First-principles data

scalar-relativistic MP2 gives a neutral Pt atom interacting with a neutral Bi atom in vacuum (collision: head-on, energy: CM frame, electronic state: lowest found) (remark: not checked against measurements) a classical turning point at 300 eV of 1.064 Å.

RPBE + a Boltzmann size-effect model gives NaTl-type LiZn (orientation-averaged, single crystal, diffuse surface scattering (p = 0)) (remark: not checked against measurements; its bulk resistivity comes from a calculation that missed its lab check) a resistivity of a 5 nm wide square wire at 295 K of 26.3 μΩ-cm, a resistivity of a 10 nm wide square wire at 295 K of 17.4 μΩ-cm, a resistivity of a 20 nm wide square wire at 295 K of 12.9 μΩ-cm and a resistivity of a 50 nm wide square wire at 295 K of 10.4 μΩ-cm.

DFT-r2SCAN predicts that an O atom (bonded to 4 In and 1 Zn at 2.24 to 2.38 Å) in amorphous In-Ga-Zn oxide (In:Ga:Zn = 3:1:1) (defect-free, quenched sample 3) (remark: such values missed their lab check; a learned potential made the glass) has a C_Q (e²qQ/h) of ¹⁷O of -2.93 MHz and a η (EFG) of 0.41.

PBEsol on HSE06 geometries predicts that Ge on Si's site next to interstitial Si in diamond cubic Si (space group Fd-3m) (charge -1, spin 1/2, about Cs symmetry, nucleus: Si with 4 Si at 2.33 to 2.35 Å, 3.99 Å from the atom with the most spin, mean of 2 alike) (remark: probably depends on the cell's size; sensitive to the k-mesh; the isotropic part lacks core polarization) has an isotropic HFCC of ²⁹Si of -35.1 MHz and an axial component b of the ²⁹Si hyperfine tensor (A∥ = a + 2b) of -0.29 MHz.

DFT-PBEsol gives the Σ5 (210)[001] symmetric tilt coincidence-site-lattice boundary in CsCl-type RuAl with Si occupying the Ru site (one segregated atom for every 1.19 nm² of boundary) (remark: not checked against measurements) a change in ideal work of separation per segregant atom, Rice-Wang thermodynamic model, segregant at its most favourable site on either fracture surface (negative if embrittling) of -0.89 eV.

PBE0-D3(BJ)//ωB97X-D3(BJ) predicts that an intermediate in the gas-phase ligand-exchange reaction TaF5 + BCl3 → TaClF4 + BCl2F (singlet, both breaking and forming bonds present) (remark: not checked against measurements) has an enthalpy at 298 K with respect to the infinitely separated reactants of -21.9 kJ mol⁻¹.

DD-PBE0 gives O_i in a-In-Ga-Zn-O (In:Ga:Zn = 1:4:1) (at a site where it rests at charge 0 as a peroxide ion, with O bonded to Ga at 1.85 Å, and O bonded to Ga at 1.87 Å, Ga at 2.26 Å) (remark: a learned potential made the glass; not checked against measurements, and a related check on crystals missed; a single hole may be bound too weakly; one site in one model; includes a lasting rearrangement of the glass; a lower form of another sort isn't counted) a (0/-1) level's depth below the conduction band minimum of 1.33 eV, a (-1/-2) level's depth below the conduction band minimum of 2.49 eV, an acceptor ionization energy (0/-1) of 2.63 eV and a (-1/-2) level relative to the valence band maximum of 1.47 eV.

ωB97X-D3(BJ) predicts that the gas-phase silylation Rh(acac)(cod) + SiH4 → Rh(SiH3)(cod) + Hacac (Hacac: acetylacetone (enol), acac: acetylacetonate, cod: 1,5-cyclooctadiene) has a distance between the Rh and O atoms of the reacting bond in the first reactant of 2.05 Å, a Rh-O Mayer BO (reacting bond, reactant 1) of 0.70, a Hirshfeld stockholder charge of the first reactant's rhodium atom of 0.34 e, a R_H–Si (reacting bond in reactant 2) of 1.48 Å and a Mayer bond order of the second reactant's reacting hydrogen–silicon bond of 0.96.

DFT-PBEsol gives Re on Mo's site at the 1/2⟨111⟩ screw dislocation in Mo (space group Im-3m) (Burgers vector 1/2⟨111⟩, line along ⟨111⟩, one defect per 8.1 Å of line) a nearest-neighbor distance of Re in the bulk of 2.7 Å and a Löwdin partial charge of Re in bulk material of 0.18 e.

RPBE ΔSCF on r2SCAN+rVV10 geometries gives an O atom (bonded to C) of gaseous formic acid (HCOOH) (one molecule in free space) an O 1s binding energy (referenced to the vacuum level, calibrated to one measured line) of 538.80 eV and a ΔBE(O 1s) vs. gas-phase H2O (reference O bonded to 2 H) of -1.10 eV.

ωB97M-V/SMD//B3LYP-D4 gives Ge–H bond scission by OH⁻(aq) in the GeH(GeH3)F-H cluster model of germanium (3 additional explicit H₂O, etchant at 1 mol L⁻¹, associative reaction path) (remark: this method missed its lab check; no saddle was found, so a constrained structure stands in for it) a ΔG‡(TS2) with respect to the separated reactants for Ge–H bond scission at 25 °C of 94.6 kJ mol⁻¹.

HSE06 on r2SCAN geometries predicts that an O atom (bonded to 4 Ga; 3.27 Å from the defect) at an O vacancy (charge +2; the missing O was bonded to 3 In and 1 Ga; nearest metals In at 2.2 Å, Ga at 2.3 Å, In at 2.3 Å, In at 2.8 Å and Ga at 3.1 Å) in amorphous indium gallium oxide with an atomic In:Ga ratio of 3:1 (remark: such values missed their lab check; a learned potential made the glass) has a C_Q (e²qQ/h) of ¹⁷O of -1.77 MHz.

r2SCAN ΔSCF on r2SCAN+rVV10 geometries gives a Ga atom (in a molecule with no bond to the surface; bonded to 3 C) of intact adsorbed GaEt3 on amorphous SiO2 surface at a coverage of 4.1 Si-CH3 groups per nm² (θ = 0.69 nm⁻²) (remark: not checked against measurements; one small patch, and a learned potential made the glass) a core-level Ga 2p3/2 binding-energy shift (relative to Ga bonded to 3 C in gaseous GaEt3) of -1.51 eV, an initial-state part of the Ga 2p3/2 shift (relative to Ga bonded to 3 C in gaseous GaEt3) of -0.80 eV and a final-state (screening) part of the Ga 2p3/2 shift (relative to Ga bonded to 3 C in gaseous GaEt3) of -0.71 eV.

DD-PBE0 predicts that (N2)_i in a-InGaO (In:Ga = 2:1) (site next to a void, relaxing at q = 0 to an N2 molecule with no N–metal bonds, Fermi level at the CBM, referenced to gas-phase N2) (remark: a learned potential made the glass; not checked against measurements; without dispersion; one site in one model) has a formation energy in charge state 0 of 1.23 eV.

HSE06-D3//r2SCAN+rVV10 gives EtCOOH adsorbed on amorphous Si2N2O with 1.7 NH2, 3.4 OH and 3.4 NH per nm² (molecular adsorbate, areal density 0.85 nm⁻²) (remark: not checked against measurements; one small patch, and a learned potential made the glass; the surface is metastable, as it has a lower form) an energy of adsorption, negative when adsorption is favorable of -0.98 eV.

rev-vdW-DF2 predicts that SiMe(OMe)3 adsorbed on bare Cu(111) (molecular adsorbate, areal density 1.14 nm⁻²) (remark: the same calculation in r2SCAN+rVV10 missed its lab check) has an energy of adsorption, negative when adsorption is favorable of -0.73 eV.